Computed values

1. NbTaPdS6, two-dimensional crystal: DFT-PBEsol work function 5.63 eV
2. cubic perovskite BaGeO3 (space group Pm-3m), started as C2/m: MACE-MPA-0 (machine-learned potential) volume 12.6 Å³/atom
3. W3Se4Te2 (space group P3m1), on the lattice of Pt3Se4Te2: LAK theoretical band gap 0.00 eV
4. InFeO3 (space group R32): DFT-PBE largest spin moment on one atom 3.813 μB
5. InCdTeSe (space group P4/mmm), +4.5% uniaxial strain along [110]: CHGNet 0.3.0 (machine-learned potential) energy relative to the unstrained cell -2.474 meV/atom, uniaxial stress, positive in tension -0.264 GPa
6. Al3GaMg2O8 (space group Cm), +1.5% uniaxial strain along [010]: DFT-PBEsol longest distance from Al to its first shell of neighbours 2.046 Å, mean transverse strain -0.548 %
7. NbSiO4 (space group Cmmm): r2SCAN+D3(BJ)-ATM theoretical band gap 0.00 eV
8. CdCo2O3 (space group C2/m), +2% biaxial strain in the (001) plane, other dimensions held: DFT-PBE mean distance to the nearest neighbour 2.145 Å, shortest distance from Cd to its first shell of neighbours 2.390 Å, longest distance from Cd to its first shell of neighbours 2.414 Å
9. NaCl-type TbAs, -2.25% biaxial strain in the (001) plane: DFT-PBEsol magnetic moment 2.99 μB/atom
10. SiO2 (space group I41/amd): DFT-PBE formation energy -2.57 eV/atom [experiment: SiO2 (cristobalite): formation enthalpy = -909.5 kJ/mol (298 K)]
11. Sb2SeTe2, two-dimensional crystal, +1.2% biaxial strain in its plane: DFT (LDA) hole mass (harmonic mean over directions) 0.481 m_e
12. GaNi3Li2O6 (space group C2): DFT-r2SCAN largest spin moment on one atom 1.620 μB
13. Ga2Co3Fe3C (space group P4mm), at 1.5 GPa: DFT-PBE magnetic moment 0.81 μB/atom
14. MoNbCN (space group P3m1), +2.4% biaxial strain in the (0001) plane, other dimensions held: AM05 density of states within about 0.2 eV of the Fermi level 0.358 states/eV per atom, energy relative to the unstrained cell 26.47 meV/atom, mean in-plane stress, positive in tension 16.26 GPa
15. V2GeO2, two-dimensional crystal: RPBE magnetic moment 0.68 μB/atom
16. Al2Cu3Ni2 (space group R3m), -3% biaxial strain in the (0001) plane: DFT-PBEsol density of states within about 0.2 eV of the Fermi level 0.492 states/eV per atom